- TaSnSSe3 [P3m1], neutral Sn-on-S antisite, 24-atom cell, from the pure elements: r²SCAN+rVV10 (remark: doubtful: it includes the strain energy of another functional's geometry) formation energy E_f 2.56 eV
- Bi2Sb4Se4Te5 [P1], neutral vacant Sb site (Va_{Sb}) (site 2 of 4), 30-atom supercell, referenced to the pure elements: r²SCAN+D3(BJ)-ATM (remark: doubtful: it includes the strain energy of another functional's geometry) formation energy E_f 1.54 eV
- Ti3Rh2NiGaAl2 [Amm2], neutral Ni-on-Ti antisite (site 2 of 2), 27-atom cell, from the pure elements: SOGGA11 (remark: doubtful: it includes the strain energy of another functional's geometry) formation energy E_f 1.22 eV
- Na3Ba3AsSb2 [P-62m], neutral Sb vacancy, 27-atom cell, from the pure elements: HSE06 (remark: doubtful: it includes the strain energy of another functional's geometry) formation energy E_f 4.03 eV
- PbBiVO5 [P-1], neutral Bi-on-vanadium antisite defect (Bi_{V}), 32-atom supercell, referenced to the pure elements: r²SCAN+rVV10 formation energy E_f 7.71 eV
- PdCuIn4 [I422], neutral N interstitial defect (N_{i}), 24-atom supercell, referenced to the pure elements: PET-OMAD-S (machine-learned potential) formation energy E_f 1.14 eV
- PtPdAgGa [P4mm], neutral Ag-on-Pt antisite defect (Ag_{Pt}), 32-atom supercell, referenced to the pure elements: PET-OMAD-S (machine-learned potential) formation energy E_f 0.84 eV
- MgHf4InN2 [P-6m2], neutral N vacancy, 32-atom cell, from the pure elements: PBEsol formation energy E_f 4.43 eV
- Sc3Ga2Al3P8 [Cmm2], neutral vacant Sc site (Va_{Sc}) (site 2 of 2), 32-atom supercell, referenced to the pure elements: SevenNet-l3i5 (machine-learned potential) (remark: doubtful: the cell, or its vacuum, may be too small for this result) formation energy E_f 3.87 eV
- Cr4AgZnS8 [I-4m2], neutral Ag-on-Cr antisite defect (Ag_{Cr}), 28-atom supercell, referenced to the pure elements: HSE06 (remark: doubtful: it includes the strain energy of another functional's geometry) formation energy E_f 4.33 eV
- CaNiRuGe2 [I-4m2], neutral Ni-on-Ge antisite defect (Ni_{Ge}), 25-atom supercell, referenced to the pure elements: HSE06 (remark: doubtful: it includes the strain energy of another functional's geometry) formation energy E_f 2.22 eV
- Nb3Ru [Pm-3n], neutral C interstitial defect (C_{i}), Ru-rich case, periodic cell with 32 atoms: r²SCAN formation energy E_f 0.99 eV
- Y6Rh5Pd [Cmmm], neutral vacant Y site (Va_{Y}) (next to 2 Pd and 6 Rh), 36-atom supercell, referenced to the pure elements: HSE06 (remark: doubtful: it includes the strain energy of another functional's geometry) formation energy E_f 3.03 eV
- Sr3AlO4H [I4/mcm], neutral vacant Sr site (Va_{Sr}) (10-fold site), 36-atom supercell, referenced to the pure elements: MACE-MPA-0+D3(BJ) (machine-learned potential) formation energy E_f 3.75 eV
- ZrV4W [F-43m], neutral vanadium-on-Zr antisite defect, 24-atom supercell, referenced to the pure elements: PBEsol formation energy E_f 0.17 eV
- Y6ScAlN8 [P2/m], neutral Sc interstitial, 32-atom cell, from the pure elements: PBEsol formation energy E_f 0.33 eV